Calculated properties

DFT (r2SCAN) run on monoclinic AgGaSe2O8 (space group #12), -3% biaxial strain in the (001) plane finished: maximum distance from Se to its first-shell neighbors = 1.660 Å, out-of-plane strain ε⊥ for the (001) orientation = 2.492 %
DFT (r2SCAN) run on monoclinic Ag2Sc2S3Se (space group #5), -2% biaxial strain in the (001) plane finished: maximum distance from Se to its first-shell neighbors = 2.684 Å, out-of-plane strain ε⊥ for the (001) orientation = 3.067 %
DFT (r2SCAN) run on triclinic GaPSSe3 (space group #1), +1% biaxial strain in the (001) plane finished: maximum distance from Se to its first-shell neighbors = 2.429 Å, out-of-plane strain ε⊥ for the (001) orientation = -1.059 %
hybrid DFT (HSE06) run on Mg2Hg4Se5S (space group Cm), +0.75% biaxial strain in the (100) plane finished: maximum distance from Se to its first-shell neighbors = 2.689 Å, out-of-plane strain ε⊥ for the (100) orientation = -0.787 %
r2SCAN+D3(BJ) run on monoclinic In3GaSe3S (space group #8), +1% uniaxial strain along [001] finished: maximum distance from Se to its first-shell neighbors = 2.663 Å, average strain perpendicular to the loading direction = -0.264 %
DFT (r2SCAN) run on monoclinic Pb3Sn3Se2Te4 (space group #12), +3% biaxial strain in the (010) plane finished: maximum distance from Se to its first-shell neighbors = 3.374 Å, out-of-plane strain ε⊥ for the (010) orientation = -1.475 %
DFT (r2SCAN) run on monoclinic K3GeSe3 (space group #12), -1.2% biaxial strain in the (010) plane finished: maximum distance from Se to its first-shell neighbors = 2.367 Å, out-of-plane strain ε⊥ for the (010) orientation = 0.898 %
hybrid DFT (HSE06) run on monoclinic Ag2Ga2SeSTe2 (space group #5), -0.5% biaxial strain in the (001) plane finished: maximum distance from Se to its first-shell neighbors = 2.753 Å, out-of-plane strain ε⊥ for the (001) orientation = 0.506 %